Calculated properties

bare monoclinic HfO2(-111), I atom (bonded to Hf, and to Hf of the surface; I-Hf 2.93 Å, I-surface Hf 3.18 Å) of intact adsorbed HfI4, coverage 0.76 per nm² by r2SCAN+rVV10 -> height above the adsorbate-free surface's top heavy atom 2.1 Å
bare β-Si3N4(0001), O atom (in C5MoO5; bonded to C, and to Si of the surface; O-C 1.35 Å, O-surface Si 1.66 Å) of reacted Mo(CO)6 (split into C5MoO5 (on N and Si) and CO (on N and Si)), coverage 0.67 per nm² by r2SCAN+rVV10 (remark: the surface is metastable, as it has a lower form; other products may be lower) -> height above the adsorbate-free surface's top heavy atom 1.0 Å